DFT results

We ran PBEsol on the (100) surface plane of Ca1 Ga1 Ge1 Rh2 in I4mm (4.2-Å-thick slab) and found that its work function is 4.15 eV.

We ran r2SCAN on Cs2 Hg3 I8 in P1 and found that its lattice constant a is 7.515 Å, its lattice constant b is 7.905 Å and its lattice constant c is 11.79 Å.

We ran rVV10 on a neutral Zr vacancy (next to 6 Bi, 1 Hf and 3 Zr) in Bi4 Hf1 Zr3 in Pmmn (pure-element reservoirs, 32-atom supercell) (remark: doubtful: it includes the strain energy of another functional's geometry) and found that its formation energy is 1.90 eV.

When TiCu2Al in Fm-3m is calculated with HSE12s, the density of states within about 0.4 eV of the Fermi level is 0.342 states/eV per atom.

We ran RS-DDH on a Ta dopant on a Ti site in B2 O6 Sn1 Ti1 in R-3 (1 in every 4 substituted) (remark: doubtful: the cells may differ in a second way, such as a distortion that only some of them made, so their differences needn't come from the stated change) and found that its theoretical widest gap near the Fermi level is 2.642 eV.

We ran PET-OMat-S+D3(BJ) (machine-learned potential) on a P dopant on a Cu site in chalcopyrite CuAlSe2 in I-42d (1 in every 10 substituted) and found that its substitution energy is 2.52 eV.

When an Ir dopant on a Zn site (site 1 of 3) in tetragonal Zn3P2 (1 in every 24 substituted) is calculated with PET-MAD-S 1.6 (machine-learned potential), the substitution energy is 1.26 eV.

We ran r2SCAN on Ba2 Cd1 Sb2 in Cmc2_1 and found that its formation energy is -1.08 eV per atom.

We ran r²SCAN-L on a Te dopant on a Se site in Mo3 S6 Se2 V1 in Imm2 (1 in every 4 substituted) (remark: doubtful: it includes the strain energy of another functional's geometry) and found that its substitution energy is 0.76 eV.

We ran PBEsol on the (010) surface plane of Co1 Ga2 in Fddd (8.7-Å-thick slab) and found that its theoretical band gap is 0.00 eV.

We ran HSE06 on Nb substituting for Ti in Ti3Rh2In3 in P-62m (1 in 9) and found that its substitution energy is 0.91 eV.

When Sc2Ag2CrW3O16 in P-4m2 is calculated with MS0 (remark: doubtful: it includes the strain energy of another functional's geometry), the formation energy is -2.10 eV per atom.

When Al3 Ir1 Ru2 Sc3 in P-62m is calculated with rev-vdW-DF2, the density of states within about 0.2 eV of the Fermi level is 0.726 states/eV per atom.

We ran HSE06 on a S dopant on a P site (next to 3 Fe and 6 Ti) in Fe1 P1 Ti1 in P-62m (1 in every 9 substituted) and found that its density of states within about 0.4 eV of the Fermi level is 0.319 states/eV per atom.

We ran PBEsol on Al1 K1 S2 in C2/c and found that its volume is 26.2 Å³ per atom.

We ran HSEsol+SOC on the (100) surface of BaAu3Si in I4mm (7.0 Å film) and found that its theoretical band gap is 0.00 eV.

We ran r2SCAN on a neutral Zn-on-Mg antisite defect (site 1 of 3) in Mg7 Zn1 in P-6m2 (calculated in a cell of 48 atoms) and found that its mean outward shift of the defect site's first shell of neighbours is -0.057 Å and its largest shift of a host atom is 0.133 Å.

We ran HSEsol on the (100) surface plane of Rb1 Sb1 Sr1 in P4/nmm (5.6-Å-thick slab) and found that its theoretical band gap is 1.14 eV.

We ran rVV10 on a neutral Cu interstitial defect in S8 Sn3 Ta1 in P2/m (calculated in a cell of 24 atoms) and found that its density of states within about 0.4 eV of the Fermi level is 0.211 states/eV per atom.

When the (11-20) surface of Ga4NP2Sb in P3m1 (5.7 Å film) is calculated with BLYP, the electron affinity is 3.93 eV.

When Ge4 S3 Se1 in Pm is calculated with rVV10, the volume is 22.6 Å³ per atom.

When VPt2Pd6 in Fmmm is calculated with PET-OMat-S (machine-learned potential), the formation energy is -0.23 eV per atom.

When a neutral N vacancy (site 6 of 6) in InAl5N6 in P3m1 (48-atom cell) is calculated with HSE06, the theoretical gap between filled and empty levels is 0.000 eV.

We ran OFR2 on a neutral Ta-on-Ru antisite defect (next to 4 Ta and 4 Ti) in Nb1 Ru6 Ta2 Ti3 in P-3m1 (pure-element reservoirs, 36-atom supercell) (remark: doubtful: it includes the strain energy of another functional's geometry) and found that its formation energy is 0.22 eV.

When BeZn2Hg2Te5 in Pm is calculated with WC (remark: doubtful: it includes the strain energy of another functional's geometry), the formation energy is -0.22 eV per atom.

We ran r²SCAN+rVV10 on a neutral Sn-on-Ca antisite defect (5-fold site) in Ca2 S4 Sn1 in Ama2 (calculated in a cell of 28 atoms) and found that its theoretical widest gap near the Fermi level is 2.434 eV and its theoretical gap between filled and empty levels is 2.434 eV. Experiment gives undoped Ca2 S4 Sn1 (orthorhombic) a band gap of 2.32 eV.

When the (111) surface plane of B1 Nb2 Ru6 in Fm-3m (9.1-Å-thick slab) is calculated with r2SCAN, the surface energy is 2.83 J/m².

We ran PET-OMAD-S (machine-learned potential) on the (11-20) surface plane of Mg1 Pb1 Se3 Sn1 in P3m1 (4.1-Å-thick slab) and found that its surface energy is 0.24 J/m².

When a Sn dopant on a P site in Be2 Ge1 P4 Si1 in I-4 (1 in every 16 substituted) is calculated with HSE06, the theoretical widest gap near the Fermi level is 0.339 eV and the theoretical gap between filled and empty levels is 0.000 eV.

We ran r²SCAN+rVV10 on Fe substituting for V in V2GaC in P63/mmc (1 in 16) and found that its density of states within about 0.4 eV of the Fermi level is 0.549 states/eV per atom, its spin polarisation near the Fermi level is -2.65 % and its largest spin moment on one atom is 2.447 μB.

We ran r2SCAN on a Cr dopant on a vanadium site in C1 S1 V2 in P6_3/mmc (1 in every 16 substituted) and found that its density of states within about 0.4 eV of the Fermi level is 0.637 states/eV per atom, its spin polarisation near the Fermi level is 6.10 % and its largest spin moment on one atom is 2.245 μB.

When Ba1 Ca1 S4 Sr2 in Cmmm is calculated with HSE06, the theoretical band gap is 3.24 eV.